DFT results

Crystal	Case	Functional	Remark	Result
Si(111), with one H on each top Si atom, after replacing 0.9 H per nm² by Cl	reaction H(surface) + 1/2 Cl2(g) → Cl(surface) + 1/2 H2(g), 1.15 nm² cell	rev-vdW-DF2//r²SCAN+rVV10	r2SCAN+rVV10 missed its lab check on metals	mean ΔE_rxn from zero up to this coverage -1.75 eV
initially bare Cu(100), after adsorbing 1.0 N per nm²	reaction NH3(g) → N(surface) + 3/2 H2(g), 1.01 nm² cell	RPBE//r²SCAN+rVV10	r2SCAN+rVV10 missed its lab check	mean ΔE_rxn from zero up to this coverage 1.79 eV
hydroxylated m-HfO2(001) (7.6 bridging OH/nm²) after adsorption of 1.9 HCl/nm²	reaction HCl(g) → HCl(surface, split or whole), surface unit cell of 1.05 nm²	HSE06//r²SCAN+rVV10	not checked against measurements	mean ΔE_rxn from zero up to this coverage -1.39 eV; mean reaction energy between 0.9 nm⁻² and this coverage -1.43 eV
O-adsorbed Al(110) (θ = 8.9 O/nm², initially adsorbate-free surface)	reaction O(g) → O(surface), surface unit cell of 0.90 nm²	rev-vdW-DF2//r²SCAN+rVV10	r2SCAN+rVV10 missed its lab check; a rebuilt layer, which a real surface needn't reach	mean ΔE_rxn from zero up to this coverage -7.73 eV
hydroxylated α-Al2O3(0001) with 15.3 bridge-bonded OH per nm², in which 5.1 OH per nm² have been substituted by Br	reaction OH(surface) + HBr(g) → Br(surface) + H2O(g), surface unit cell of 1.37 nm²	RPBE//r²SCAN+rVV10	not checked against measurements; a rebuilt layer, which a real surface needn't reach	mean ΔE_rxn from zero up to this coverage 0.15 eV; mean reaction energy between 0.7 nm⁻² and this coverage 0.12 eV